Simulation summary

- Cu (Fm-3m), solute In on the (100) surface, unreconstructed, with the step along [011], on the vicinal (9 -1 1) surface with terraces 11.4 Å wide, one In per 7.6 Å of step, with In in place of a top-layer Cu atom at the step's foot: DFT (PBEsol) height relative to the unrelaxed step edge -1.18 Å, signed horizontal distance from the ideal, unrelaxed step edge (downhill positive) 1.63 Å, closest In-Cu contact 2.50 Å
- Ru (P63/mmc), solute Al on the (0001) surface, unreconstructed, with the A step (close-packed, with a square microfacet), on the vicinal (01-19) surface with terraces 10.5 Å wide on average, between A and B steps in turn, one Al per 8.1 Å of step, with Al in place of a step-edge Ru atom: DFT (PBEsol) height relative to the unrelaxed step edge -0.01 Å, signed horizontal distance from the ideal, unrelaxed step edge (downhill positive) -0.11 Å, closest Al-Ru contact 2.62 Å
- molybdenum (Mo) (Im-3m), adsorbed N* on the (110) facet, surface: vicinal (5 4 -1) (no reconstruction), step-edge direction: [1-11], terrace width: 11.5 Å, coverage: 1 N per 8.1 Å of step, adsorption site: step, coordination: 2 Mo (step edge) + 1 Mo (step foot): DFT (PBEsol) height relative to the unrelaxed step edge -0.04 Å, signed horizontal distance from the ideal, unrelaxed step edge (downhill positive) 1.18 Å, closest N-Mo contact 1.94 Å
- platinum (Pt) (Fm-3m), adsorbed S* on the (111) facet, S adsorbed in a threefold fcc hollow at the close-packed B step (triangular microfacet), coordinated to 2 Pt in the terrace and 1 at the step base, one adsorbate every 8.3 Å along the step, unreconstructed stepped (332) with 12.8 Å wide terraces: DFT (PBEsol) height relative to the unrelaxed step edge -0.63 Å, signed horizontal distance from the ideal, unrelaxed step edge (downhill positive) 2.55 Å, closest S-Pt contact 2.26 Å
- rhodium (Rh) (Fm-3m), foreign Ni atom on the (111) crystal face, unreconstructed stepped (332) surface, 12.3 Å wide terraces, close-packed B steps with triangular microfacets, one first-layer Rh at the step bottom replaced by Ni every 8.0 Å along the step: DFT (PBEsol) height relative to the unrelaxed step edge -2.20 Å, signed horizontal distance from the ideal, unrelaxed step edge (downhill positive) 0.80 Å, closest Ni-Rh contact 2.58 Å
- Pd (Fm-3m), solute Cd on the (111) surface, unreconstructed, with the A step (close-packed, with a square microfacet), on the vicinal (557) surface with terraces 13.4 Å wide, one Cd per 8.2 Å of step, with Cd attached to the step as an adatom: DFT (PBEsol) height relative to the unrelaxed step edge 0.02 Å, signed horizontal distance from the ideal, unrelaxed step edge (downhill positive) 2.29 Å, closest Cd-Pd contact 2.72 Å
- Ni (Fm-3m), solute Cd on the (111) surface, unreconstructed, with the A step (close-packed, with a square microfacet), on the vicinal (557) surface with terraces 12.0 Å wide, one Cd per 7.3 Å of step, with Cd attached to the step as an adatom: DFT (PBEsol) height relative to the unrelaxed step edge 0.21 Å, signed horizontal distance from the ideal, unrelaxed step edge (downhill positive) 2.25 Å, closest Cd-Ni contact 2.59 Å
- Ag (Fm-3m), adsorbed atomic S on the (111) surface, unreconstructed, with the B step (close-packed, with a triangular microfacet), on the vicinal (332) surface with terraces 13.2 Å wide, one S per 8.6 Å of step, with S at the step, in an hcp hollow, bonded to 1 Ag of the step's edge and 2 Ag of the terrace: DFT (PBEsol) height relative to the unrelaxed step edge 1.65 Å, signed horizontal distance from the ideal, unrelaxed step edge (downhill positive) -1.52 Å, closest S-Ag contact 2.39 Å